Simulation summary

We ran r2SCAN on HfCu₂ (I4/mmm) and found that its density is 11.45 g/cm³, its cohesive energy is 4.86 eV/atom and its states at Fermi level is 0.46 per eV per atom.
When SrIrSi (I4₁md) is calculated with r2SCAN, the density is 7.73 g/cm³, the energy above competing phases is 150 meV/atom, the cohesive energy is 5.19 eV/atom and the states at Fermi level is 0.86 per eV per atom.
We ran r2SCAN on Ba₂MgGe₂ (Cmcm) and found that its density is 4.80 g/cm³, its energy above competing phases is 17 meV/atom, its cohesive energy is 3.36 eV/atom and its states at Fermi level is 0.13 per eV per atom.
When BaCeNi₂N₂ (Pmn2₁) is calculated with r2SCAN, the density is 6.71 g/cm³, the energy above competing phases is 81 meV/atom, the cohesive energy is 4.92 eV/atom and the states at Fermi level is 0.63 per eV per atom.
We ran r2SCAN+rVV10 on AgTe2I (P21/c) and found that its density is 6.07 g/cm³, its energy above competing phases is -7 meV/atom and its cohesive energy is 2.56 eV/atom.
When delafossite silver aluminate (R3̄m) is calculated with r2SCAN, the density is 6.30 g/cm³, the energy above competing phases is -59 meV/atom and the cohesive energy is 5.21 eV/atom.
We ran r2SCAN on CoZnGe (P4/nmm) and found that its density is 7.96 g/cm³, its energy above competing phases is 37 meV/atom, its cohesive energy is 3.40 eV/atom and its states at Fermi level is 0.43 per eV per atom.
We ran r2SCAN+rVV10 on BaPb(OH)₄ (P2) and found that its density is 5.27 g/cm³ and its energy above competing phases is 66 meV/atom.
When ThV₂Al₂₀ (Fd3̄m) is calculated with r2SCAN, the density is 3.84 g/cm³, the energy above competing phases is -30 meV/atom, the cohesive energy is 4.01 eV/atom and the states at Fermi level is 0.34 per eV per atom.
We ran r2SCAN on LaPdSb₂ (P4/nmm) and found that its density is 7.79 g/cm³, its energy above competing phases is 14 meV/atom, its cohesive energy is 4.26 eV/atom and its states at Fermi level is 0.72 per eV per atom.
When Tl₂TiTeO₆ (R3) is calculated with rev-vdW-DF2, the density is 6.49 g/cm³ and the energy above competing phases is -26 meV/atom.
When Ca3Ti2O7 (Cmc21) is calculated with r2SCAN, the density is 3.81 g/cm³, the energy above competing phases is 11 meV/atom and the cohesive energy is 6.36 eV/atom. Measurements on it find a density of 3.75 g/cm³ (annealed at 1200 C).
When Pt₉Au (C2/m) is calculated with r2SCAN+rVV10, the density is 21.18 g/cm³, the energy above competing phases is 22 meV/atom, the cohesive energy is 5.87 eV/atom and the states at Fermi level is 1.61 per eV per atom.
When WOSe3 (P2/c) is calculated with r2SCAN+rVV10, the density is 6.43 g/cm³, the energy above competing phases is 132 meV/atom and the cohesive energy is 4.61 eV/atom.
We ran r2SCAN on ThNF (thorium nitride fluoride) (Pnma) and found that its density is 9.79 g/cm³, its energy above competing phases is 120 meV/atom and its cohesive energy is 6.89 eV/atom.
When HfTi2B2C2 (R3m) is calculated with PBEsol, the density is 7.67 g/cm³ and the states at Fermi level is 0.12 per eV per atom.